{"formula": "Mg3FeSi2O8", "sg": "Pmc21", "case": "+1.5% uniaxial strain along [010]", "xc": "DFT-r2SCAN", "longest Mg–neighbour distance in the first coordination sphere [Å]": 2.211, "average strain perpendicular to the loading direction [%]": -0.388}
{"formula": "Mg4Zn3O7", "sg": "Cm", "case": "-1.5% uniaxial strain along [001]", "xc": "DFT-PBEsol", "longest Mg–neighbour distance in the first coordination sphere [Å]": 2.115, "average strain perpendicular to the loading direction [%]": 0.350}
{"formula": "orthorhombic MgPd3", "sg": "Cmmm, #65", "case": "[001] axis strained uniaxially by -1.2%", "xc": "DFT-PBE", "longest Mg–neighbour distance in the first coordination sphere [Å]": 2.912, "average strain perpendicular to the loading direction [%]": 0.461}
{"formula": "orthorhombic Mg3SnSe2Te2", "sg": "Pmmm, #47", "case": "[001] axis strained uniaxially by +0.75%", "xc": "DFT-r2SCAN", "longest Mg–neighbour distance in the first coordination sphere [Å]": 2.993, "average strain perpendicular to the loading direction [%]": -0.184}
{"formula": "monoclinic MgZnO2", "sg": "C2, #5", "case": "[010] axis strained uniaxially by +1.5%", "xc": "DFT-PBEsol", "longest Mg–neighbour distance in the first coordination sphere [Å]": 1.977, "average strain perpendicular to the loading direction [%]": -0.634}
{"formula": "orthorhombic Mg3SeTe2", "sg": "Imm2, #44", "xc": "DFT-PBEsol", "longest Mg–neighbour distance in the first coordination sphere [Å]": 2.789}
{"formula": "orthorhombic MgCrO4 (magnesium chromate)", "sg": "Cmcm, #63", "case": "[001] axis strained uniaxially by +2%", "xc": "DFT-PBEsol", "longest Mg–neighbour distance in the first coordination sphere [Å]": 2.116, "average strain perpendicular to the loading direction [%]": -0.342}
{"formula": "orthorhombic MgCdSn2Se4", "sg": "Cmmm, #65", "case": "[001] axis strained uniaxially by +1.6%", "xc": "DFT-PBE", "longest Mg–neighbour distance in the first coordination sphere [Å]": 2.904, "average strain perpendicular to the loading direction [%]": -0.503}
{"formula": "monoclinic Mg3Al2N4", "sg": "C2/c, #15", "case": "[100] axis strained uniaxially by +1.2%", "xc": "DFT-r2SCAN", "longest Mg–neighbour distance in the first coordination sphere [Å]": 2.710}
{"formula": "orthorhombic MgAg2", "sg": "Cmcm, #63", "case": "under an applied pressure of 4 GPa", "xc": "DFT-PBEsol", "longest Mg–neighbour distance in the first coordination sphere [Å]": 3.031, "dilatation ΔV/V [%]": -4.056}
{"formula": "orthorhombic MgCuPCl", "sg": "Pmm2, #25", "case": "under an applied pressure of 6 GPa", "xc": "DFT-PBE", "longest Mg–neighbour distance in the first coordination sphere [Å]": 2.415, "dilatation ΔV/V [%]": -14.07}
{"formula": "Mg4SnSiO8", "sg": "P2/m", "case": "at 12 GPa", "xc": "DFT-PBE", "longest Mg–neighbour distance in the first coordination sphere [Å]": 2.294, "dilatation ΔV/V [%]": -7.799}
{"formula": "monoclinic Mg5ZnO6", "sg": "P2/m, #10", "case": "[001] axis strained uniaxially by -3.6%", "xc": "DFT-PBE", "longest Mg–neighbour distance in the first coordination sphere [Å]": 2.124, "average strain perpendicular to the loading direction [%]": 0.708}
{"formula": "monoclinic MgSnO2", "sg": "P2_1/m, #11", "case": "[010] axis strained uniaxially by +1%", "xc": "DFT-PBEsol", "longest Mg–neighbour distance in the first coordination sphere [Å]": 2.015, "average strain perpendicular to the loading direction [%]": -0.206}
{"formula": "MgSO4", "sg": "Cmcm", "case": "-2.25% uniaxial strain along [010]", "xc": "DFT-r2SCAN", "longest Mg–neighbour distance in the first coordination sphere [Å]": 2.136, "average strain perpendicular to the loading direction [%]": 0.445}
{"formula": "orthorhombic MgZn2HgSe4", "sg": "Pmm2, #25", "case": "-0.5% equibiaxial strain in (001)", "xc": "DFT-PBE", "longest Mg–neighbour distance in the first coordination sphere [Å]": 2.585, "relative change in the (001) interplanar spacing [%]": 0.611}
{"formula": "monoclinic MgSnGe2Sb4", "sg": "Cm, #8", "case": "[010] axis strained uniaxially by -3%", "xc": "DFT-r2SCAN", "longest Mg–neighbour distance in the first coordination sphere [Å]": 3.431, "average strain perpendicular to the loading direction [%]": 0.444}
{"formula": "monoclinic MgZnW2O8", "sg": "P2, #3", "case": "[001] axis strained uniaxially by +0.5%", "xc": "DFT-PBEsol", "longest Mg–neighbour distance in the first coordination sphere [Å]": 2.135, "average strain perpendicular to the loading direction [%]": -0.158}
{"formula": "forsterite (magnesium orthosilicate)", "sg": "Pnma, #62", "case": "[100] axis strained uniaxially by -4.5%", "xc": "DFT-PBEsol", "longest Mg–neighbour distance in the first coordination sphere [Å]": 2.202, "average strain perpendicular to the loading direction [%]": 1.031}
{"formula": "orthorhombic MgZn2O3", "sg": "Imm2, #44", "case": "[010] axis strained uniaxially by +1%", "xc": "DFT-PBE", "longest Mg–neighbour distance in the first coordination sphere [Å]": 1.990, "average strain perpendicular to the loading direction [%]": -0.355}
{"formula": "orthorhombic Mg3ZnO4", "sg": "Cmmm, #65", "case": "+1.2% equibiaxial strain in (001)", "xc": "DFT-PBEsol", "longest Mg–neighbour distance in the first coordination sphere [Å]": 2.138, "relative change in the (001) interplanar spacing [%]": -0.616}
{"formula": "pseudobrookite-type magnesium dititanate", "case": "+1% equibiaxial strain in (001)", "xc": "DFT-PBE", "longest Mg–neighbour distance in the first coordination sphere [Å]": 2.219, "relative change in the (001) interplanar spacing [%]": -0.760}
{"formula": "AgMg2GaSe4", "sg": "Pmn21", "case": "+2.4% biaxial strain in the (010) plane", "xc": "DFT-r2SCAN", "longest Mg–neighbour distance in the first coordination sphere [Å]": 2.610, "relative change in the (010) interplanar spacing [%]": -2.505}
{"formula": "monoclinic Mg3Zn2O5", "sg": "C2/m, #12", "case": "-1.6% equibiaxial strain in (001)", "xc": "DFT-PBE", "longest Mg–neighbour distance in the first coordination sphere [Å]": 2.155, "relative change in the (001) interplanar spacing [%]": 1.273}
{"formula": "orthorhombic MgHgF4", "sg": "Cmmm, #65", "case": "-1.6% equibiaxial strain in (100)", "xc": "DFT-PBE", "longest Mg–neighbour distance in the first coordination sphere [Å]": 2.061, "relative change in the (100) interplanar spacing [%]": 0.966}
{"formula": "orthorhombic Mg3CdN2I2", "sg": "Cmm2, #35", "xc": "DFT-PBEsol", "longest Mg–neighbour distance in the first coordination sphere [Å]": 2.051}
{"formula": "monoclinic Mg3MnO4", "sg": "C2/m, #12", "case": "[001] axis strained uniaxially by +1.5%", "xc": "DFT-PBEsol", "longest Mg–neighbour distance in the first coordination sphere [Å]": 2.156, "average strain perpendicular to the loading direction [%]": -0.337}
{"formula": "PbMgSSe", "sg": "Pm", "case": "at 2 GPa", "xc": "rev-vdW-DF2", "longest Mg–neighbour distance in the first coordination sphere [Å]": 3.147, "dilatation ΔV/V [%]": -4.316}
{"formula": "monoclinic MgMnOSe", "sg": "Pm, #6", "case": "-1% equibiaxial strain in (010)", "xc": "DFT-PBE", "longest Mg–neighbour distance in the first coordination sphere [Å]": 2.200, "relative change in the (010) interplanar spacing [%]": 0.592}
{"formula": "monoclinic Mg2CuGeO4", "sg": "Cm, #8", "case": "[001] axis strained uniaxially by +1.5%", "xc": "rev-vdW-DF2", "longest Mg–neighbour distance in the first coordination sphere [Å]": 2.149, "average strain perpendicular to the loading direction [%]": -0.320}
{"formula": "monoclinic MgSiO3 (magnesium metasilicate)", "sg": "C2/m, #12", "case": "+1.5% equibiaxial strain in (001)", "xc": "DFT-PBEsol", "longest Mg–neighbour distance in the first coordination sphere [Å]": 2.288, "relative change in the (001) interplanar spacing [%]": -0.528}
{"formula": "orthorhombic Mg2CuO3", "sg": "Immm, #71", "case": "[010] axis strained uniaxially by -0.8%", "xc": "DFT-PBE", "longest Mg–neighbour distance in the first coordination sphere [Å]": 2.123, "average strain perpendicular to the loading direction [%]": 0.286}